Calculated properties

Q: What does DFT (PBEsol) give for tetragonal CaY2As2 [P4/mbm]?
A: The N(E) within ~0.2 eV of EF is 0.291 states/eV per atom.

Task: estimate the DFT (PBEsol) result for the (010) surface of YbH2O2Cl [P21/m] (5.3 Å film) (remark: doubtful: the average over energy may be far from the value at the Fermi level itself, and can even change the other way).
Answer: N(E) within ~0.2 eV of EF 3.224 states/eV per atom

Q: What does r2SCAN meta-GGA give for tetragonal FePt4Pd [P4/mmm]?
A: The N(E) within ~0.2 eV of EF is 1.119 states/eV per atom, the spin polarization near the Fermi level is -14.20 % and the max. atomic spin moment ms is 3.271 Bohr magnetons.

Task: estimate the r2SCAN+rVV10 result for trigonal CoCuSnBi [P3m1].
Answer: N(E) within ~0.2 eV of EF 0.572 states/eV per atom and Fermi velocity averaged over the Fermi surface 5.258 10⁵ m/s

Q: What does vdW-DF-C09 give for the (110) facet of tetragonal RhPt5Pd4 [P4/mmm] (7.8 Å slab)?
A: The N(E) within ~0.2 eV of EF is 1.822 states/eV per atom.

Q: What does BLYP give for the (001) facet of tetragonal TiVGe [P4/nmm] (21.0 Å slab)?
A: The N(E) within ~0.2 eV of EF is 0.892 states/eV per atom, the spin polarization near the Fermi level is 21.29 % and the max. atomic spin moment ms is 0.679 Bohr magnetons.

Q: What does r2SCAN meta-GGA give for the (100) facet of monoclinic Mg3La2Co2 [C2/m] (5.0 Å slab)?
A: The N(E) within ~0.2 eV of EF is 0.695 states/eV per atom, the spin polarization near the Fermi level is -8.29 % and the max. atomic spin moment ms is 1.290 Bohr magnetons.

Task: estimate the HSE06 hybrid DFT result for the (001) facet of orthorhombic Ta2WGe6 [C222] (6.7 Å slab).
Answer: N(E) within ~0.2 eV of EF 0.515 states/eV per atom

Task: estimate the r2SCAN+SOC result for the (111) facet of cubic MgGa3 [Pm-3m] (9.5 Å slab) (remark: doubtful: the k-mesh, or the interpolation on it, may be too coarse).
Answer: N(E) within ~0.2 eV of EF 0.366 states/eV per atom

Q: What does r2SCAN+SOC give for hexagonal Zr2MoB6 [P6/mmm]?
A: The N(E) within ~0.2 eV of EF is 0.383 states/eV per atom.

Q: What does r2SCAN+SOC give for TiNb2Ru3 [P-3m1]?
A: The N(E) within ~0.2 eV of EF is 1.246 states/eV per atom.

Q: What does r2SCAN+rVV10 give for the (001) facet of tetragonal Co4Ni5 [I4/mmm] (3.5 Å slab)?
A: The N(E) within ~0.2 eV of EF is 0.961 states/eV per atom, the spin polarization near the Fermi level is -74.28 % and the max. atomic spin moment ms is 2.108 Bohr magnetons.